Simulation summary

Formula  System  Theory  Remark  Result
reaction CH2N(CH2)CH2* → CH2NCH2* + CH2* on Al/Cu-terminated η2-CuAl(001) (axes b < c < a)  -  r2SCAN+rVV10//rev-vdW-DF2  not checked against measurements  reaction energy for separately adsorbed reactants and products -0.37 eV
dissociation of adsorbed CH3CCHC to adsorbed CH2CCHC and H on Sc/Si-terminated ScSi(010) (unit cell with c < a < b)  -  RPBE//rev-vdW-DF2  not checked against measurements  reaction energy for separately adsorbed reactants and products 0.54 eV
SiH2I2* → SiH2I* + I* step on a CoSi(100) slab with Co/Si termination and 2.6 acac per nm² already adsorbed  1.56 nm² cell, acac: acetylacetonate  RPBE//rev-vdW-DF2  not checked against measurements; it may split as it lands; the layer rearranges into a higher form than its reference, and a lower one may exist  reaction energy for separately adsorbed reactants and products -0.51 eV
hydroxylated α-Al2O3(0001) (15.3 bridging OH nm⁻²)  reaction O-H* + Al(acac)3 → O-Al(acac)2* + Hacac (first ligand exchange), simulation cell of area 1.37 nm²  r2SCAN+rVV10  not checked against measurements  overall reaction energy at the most favourable site found (isolated reactants → isolated products) -0.18 eV
adsorbed CoCl2 reacting with adsorbed Si to give adsorbed CoCl plus adsorbed SiCl on the Si-terminated (111) surface of CoSi2 precovered with 16.1 Si per nm²  A = 1.12 nm²  RPBE//rev-vdW-DF2  this method puts whole depositions too far uphill; it may split as it lands  reaction energy for separately adsorbed reactants and products -0.24 eV
amorphous Si3N4 surface with 4.3 F/nm² and 4.3 NH/nm²  etch step H(g) → H (on the site's neighbour N), with the surface's Si-N parted (the first reaction of H• near the Si-N back bond of (*N)2SiF2; once the site has reacted with 1 HF), near the site: one N that starts bonded to Si at 1.72, Si at 1.74 and Si at 1.77 Å, 1.16 nm² cell  r2SCAN+rVV10  not checked against measurements; its edge-sharing tetrahedra may be unusually reactive; one patch of a glass that a learned potential made; one site of one small amorphous model; the surface is metastable, as it has a lower form  product energy minus the sum of the isolated reactant energies -0.27 eV
dissociation of adsorbed Si2H6 into SiH3SiH2* and H* on Si-terminated NiSi2(111) bearing 1.7 PF3 per nm²  A = 1.15 nm²  r2SCAN+rVV10//rev-vdW-DF2  not checked against measurements; an adsorbed state may be short-lived  reaction energy for separately adsorbed reactants and products -1.05 eV
amorphous SiO2 with 4.1 OH per nm²  reaction O-H* + O-Fe(iPr-amd)* → (O)2Fe* + HiPr-amd (later ligand exchange; following O-H* + Fe(iPr-amd)2 → O-Fe(iPr-amd)* + HiPr-amd; the grafted Fe is bonded to one O of the surface; iPr-amd = N,N'-diisopropylacetamidinato), 1.45 nm² cell  ωB97M-V//r2SCAN+rVV10  not checked against measurements; one patch of a glass that a learned potential made  energy of reaction to the separated products, best of the sites examined 1.16 eV
decomposition of adsorbed Al(Me-amd)I2 into adsorbed Al(Me-amd)I and one iodine adatom on the Al/Ir-terminated (110) surface of IrAl  Me-amd: N,N'-dimethylacetamidinate  rev-vdW-DF2  this method puts whole depositions too far uphill; an adsorbate has partly split  reaction energy for separately adsorbed reactants and products -0.63 eV
the reaction Mo((CH3)3CN)2Cl* + Al(CH3)3Cl* → Mo((CH3)3CN)2(CH3)Cl* + Al(CH3)2Cl* on Mo(110)  -  RPBE//rev-vdW-DF2  this method puts whole depositions too far uphill; a pose with a barely broken bond is lower; a ligand is bound by another atom than usual  reaction energy for separately adsorbed reactants and products -0.10 eV
NiSi(010) surface step SiH3F(ad) → SiH3(ad) + F(ad) (Ni/Si-terminated, cell edges b < a < c)  -  RPBE//rev-vdW-DF2  not checked against measurements; a pose with a barely broken bond is lower  reaction energy for separately adsorbed reactants and products -0.43 eV
GaN(0001) at θ(Cl) = 0.75 ML with respect to top-layer Ga  ligand transfer Cl* + HCOOH → HCOO* + HCl, which hands HCOO to a top Ga atom (originally bonded to 3 N and 2 Cl), cell area 1.05 nm²  ωB97M-V//r2SCAN+rVV10  not checked against measurements; other bonds change too; the polar slab has an unscreened field; the product has a lower form  E_rxn, isolated reactants to isolated products 0.43 eV